Simulation summary

[r²SCAN] LaAlSe₂ (lanthanum aluminum selenide) (Pm): energy above hull = 120 meV/atom, cohesive energy = 4.72 eV/atom, density = 5.38 g/cm³